DFT results

Formula & Symmetry & Functional & Result \\
\hline
monoclinic ordered PbHf₀.₇₅Ti₀.₂₅O₃ & #7 & r2SCAN & elastic shear modulus 60 GPa; modulus of elasticity in tension 156 GPa \\
orthorhombic Cd₉Ga₄Te₁₁ & #25 & r²SCAN+rVV10 & mass density 5.68 g cm⁻³; decomposition energy ΔEd (compound minus competing phases) 26 meV/atom; E_coh 2.58 eV/atom \\
Ba2SrC6F5 & P3m1 & r2SCAN & difference in %R between polarizations (λ = 633 nm) 73 points; mean interband contribution to Im ε between 800 and 2500 nm 1.4; mean absorption cross section per unit volume of a small sphere in water at wavelengths from 700 to 1350 nm 40.8 μm² per μm³; mean absorption cross section per unit volume of a small sphere in water at wavelengths from 400 to 700 nm 3.0 μm² per μm³ \\
ThSiC2 & I-42d & HSE06 & theoretical band-gap energy 0.9 eV \\